Simulation summary

GdGaAl$_{3}$ (I4mm); LDA+U; calculated band gap 0.00 eV
TiNb$_{2}$Si$_{2}$ (P4/mbm); r2SCAN meta-GGA; volume 15.5 Å³ per atom
HfZrS$_{2}$Te$_{2}$ (Cm); HSE06+D3(BJ) (remark: doubtful: the gap is so narrow that the bands may be crossed or inverted); calculated band gap 0.06 eV
In$_{3}$Ga$_{3}$SbAs$_{5}$ (Pmm2); r2SCAN meta-GGA (remark: without LO-TO splitting); top optical phonon 241 cm⁻¹